Computed values

With r2SCAN, we obtain for Li2TeS3 (space group #14) a total (electronic + ionic) dielectric constant of 15.5.
Calculations on Ba3VS5 (space group #62) with r²SCAN+rVV10 and HSE06 yield a total (electronic + ionic) dielectric constant of 13.6.